{"compound": "trigonal Mg₇In₂(11-20) surface", "space_group": "No. 162", "system": "11.0 Å slab", "method": "r2SCAN+D4", "remark": "doubtful: it includes the strain energy of another functional's geometry", "surface energy σ [J/m^2]": 0.70}
{"compound": "trigonal Pt₅S₂Se₃Te₅", "space_group": "No. 156", "method": "r2SCAN+D3(BJ)-ATM", "average DOS within approximately ±0.4 eV of the Fermi level [states/eV per atom]": 0.303}
{"compound": "trigonal Rb₃NaW₂O₈", "space_group": "No. 164", "system": "Cl_{O} defect (2-fold site), site fraction 1/24", "method": "HSE06", "remark": "doubtful: differences from other cells or methods may come from unequal k-meshes, smearings or other settings", "maximum spin magnetic moment on a single atom [Bohr magnetons]": 0.288}
{"compound": "tetragonal VW₈(100) surface", "space_group": "No. 139", "system": "18.8 Å slab", "method": "r²SCAN", "average DOS within approximately ±0.2 eV of the Fermi level [states/eV per atom]": 0.577}
{"compound": "orthorhombic Ce₂U₂B₃C₅", "space_group": "No. 25", "method": "SCAN", "remark": "doubtful: it includes the strain energy of another functional's geometry", "formation energy [eV per atom]": -0.36}
{"compound": "orthorhombic CaRhFeAs₂", "space_group": "No. 22", "method": "GGA-PBEsol", "unit-cell parameter a [Å]": 5.673, "b [Å]": 5.674, "cell length c [Å]": 10.52, "mass density [g/cm³]": 6.841, "mean nearest-neighbor separation [Å]": 2.531, "mean nearest-neighbour (NN) distance of arsenic for a coordination number of 5 [Å]": 2.443}
{"compound": "cubic ScPtAgZn(110) surface", "space_group": "No. 216", "system": "6.8 Å slab", "method": "HSE06", "average DOS within approximately ±0.2 eV of the Fermi level [states/eV per atom]": 0.490}
{"compound": "PtNi₂", "system": "(010) slab, ~11 Å thick", "method": "HSE06", "remark": "doubtful: the cells may be in different spin or electronic states, so their differences needn't come from the stated change", "net spin moment [μ_B/atom]": 0.78}
{"compound": "orthorhombic FeNiB", "space_group": "No. 62", "method": "OFR2", "average DOS within approximately ±0.4 eV of the Fermi level [states/eV per atom]": 0.545, "spin polarization ratio near the Fermi energy [%]": -43.16, "maximum spin magnetic moment on a single atom [Bohr magnetons]": 2.394}
{"compound": "tetragonal BeZnS₂", "space_group": "No. 122", "system": "Cu_{Zn} defect, site fraction 1/8", "method": "MACE-MPA-0 (machine-learned potential)", "substitutional energy [eV]": 1.23}
{"compound": "orthorhombic BaPt₂As", "space_group": "No. 70", "method": "r²SCAN", "unit-cell parameter a [Å]": 7.415, "b [Å]": 7.418, "cell length c [Å]": 16.14, "mass density [g/cm³]": 9.016, "mean nearest-neighbor separation [Å]": 2.694, "mean nearest-neighbour (NN) distance of arsenic for a coordination number of 4 [Å]": 2.406}
{"compound": "tetragonal Nb₅Te₄", "space_group": "No. 87", "system": "Er_{Nb} defect (12-fold site), 20% Er doping", "method": "GGA-PBEsol", "average DOS within approximately ±0.4 eV of the Fermi level [states/eV per atom]": 1.009, "spin polarization ratio near the Fermi energy [%]": -48.55, "cell spin magnetic moment [Bohr magnetons]": 2.508, "maximum spin magnetic moment on a single atom [Bohr magnetons]": 2.616}
{"compound": "monoclinic Mg₃Lu₂ScN₃O₃", "space_group": "No. 12", "method": "HISS", "volume per atom [Å^3/atom]": 11.4}
{"compound": "W3MoSe5Te3", "space_group": "P1", "method": "HSE06", "computed largest eigenvalue gap in the neighborhood of the Fermi level [eV]": 1.362, "computed ε(lowest unoccupied) − ε(highest occupied) [eV]": 1.362}
{"compound": "Ni2CuTeS5", "space_group": "Cm", "method": "HISS+SOC", "computed bandgap [eV]": 0.00}
{"compound": "monoclinic SrAgVO₄", "space_group": "No. 11", "system": "Vac_{Ag}⁰ defect, 28 atoms per supercell, pure elements as reference", "method": "rMS-RPBEl", "remark": "doubtful: it includes the strain energy of another functional's geometry", "formation energy [eV]": 0.28}
{"compound": "wolframite InTaO4", "space_group": "P2/c", "method": "GGA-PBEsol", "average high-frequency dielectric constant": 4.936, "polarization-averaged long-wavelength refractive index": 2.222}
{"compound": "trigonal Ba₂CdZnO₂S₂(11-20) surface", "space_group": "No. 156", "system": "10.2 Å slab", "method": "HSE06", "E_vac − E_VBM [eV]": 5.12}
{"compound": "tetragonal BaMg₂AuSi(100) surface", "space_group": "No. 107", "system": "4.5 Å slab", "method": "rMS-RPBEl", "remark": "doubtful", "average DOS within approximately ±0.2 eV of the Fermi level [states/eV per atom]": 0.642}
{"compound": "Mg2YIn3", "space_group": "Cmmm", "system": "(100) surface, 9.0 Å film", "method": "MS0", "average DOS within approximately ±0.2 eV of the Fermi level [states/eV per atom]": 0.605}
{"compound": "tetragonal MgLaSn", "space_group": "No. 129", "method": "GGA-PBEsol", "formation energy [eV per atom]": -0.61}
{"compound": "orthorhombic ZrMo₂VS₈", "space_group": "No. 44", "method": "BEEF-vdW", "average DOS within approximately ±0.4 eV of the Fermi level [states/eV per atom]": 0.237, "spin polarization ratio near the Fermi energy [%]": 49.04, "maximum spin magnetic moment on a single atom [Bohr magnetons]": 0.914}
{"compound": "monoclinic B₄PAs₂Sb", "space_group": "No. 8", "system": "P_{Sb}⁰ defect, 48 atoms per supercell, pure elements as reference", "method": "PBEsol+D3(BJ)", "remark": "doubtful: it includes the strain energy of another functional's geometry", "formation energy [eV]": -1.35}
{"compound": "ScAlO₃ perovskite", "system": "Sn_{Sc} defect, site fraction 1/8", "method": "DD-r2SCANH", "computed largest eigenvalue gap in the neighborhood of the Fermi level [eV]": 3.444, "computed ε(lowest unoccupied) − ε(highest occupied) [eV]": 2.177, "cell spin magnetic moment [Bohr magnetons]": 1, "maximum spin magnetic moment on a single atom [Bohr magnetons]": 0.243}
{"compound": "AlVO4", "space_group": "Fd-3m", "method": "GGA-PBEsol", "volume per atom [Å^3/atom]": 11.0}
{"compound": "tetragonal Hf₃Ge₂", "space_group": "No. 127", "system": "Co_{Hf} defect (6-fold site), 16.7% Co doping", "method": "GGA-PBEsol", "average DOS within approximately ±0.4 eV of the Fermi level [states/eV per atom]": 0.612}
{"compound": "tetragonal Co₅Cu₂Al₇", "space_group": "No. 123", "method": "AM05", "average DOS within approximately ±0.4 eV of the Fermi level [states/eV per atom]": 0.423}
{"compound": "trigonal Li₂ZrF₆(11-20) surface", "system": "10.0 Å slab", "method": "HSE06", "surface energy σ [J/m^2]": 0.69}
{"compound": "SrNiSi", "space_group": "P4/nmm", "system": "neutral Ni interstitial, 24-atom cell, from the pure elements", "method": "r²SCAN", "formation energy [eV]": 0.60}
{"compound": "monoclinic TiSn₃S₈", "space_group": "No. 10", "system": "2D sheet, 2 monolayers", "method": "r²SCAN", "E_vac − E_VBM [eV]": 6.75}
{"compound": "Nb3Fe7CoAl", "space_group": "P3m1", "system": "neutral Al-on-Fe antisite (next to 6 Fe), 36-atom cell", "method": "GGA-PBEsol", "remark": "not the ground state", "average DOS within approximately ±0.4 eV of the Fermi level [states/eV per atom]": 1.125, "spin polarization ratio near the Fermi energy [%]": 0.52, "cell spin magnetic moment [Bohr magnetons]": 20.21, "maximum spin magnetic moment on a single atom [Bohr magnetons]": 1.373}
{"compound": "monoclinic YIn₅O₉", "space_group": "No. 8", "method": "TM", "remark": "doubtful: it includes the strain energy of another functional's geometry", "excess enthalpy over a mechanical mixture of C2/m Y₂O₃ and C2/m In₂O₃ [meV per atom]": 1.493}